Computed values

Calculations on YLuO3 (space group Pnma) with WC (remark: doubtful: it includes the strain energy of another functional's geometry) yield an E_f of -3.67 eV atom⁻¹.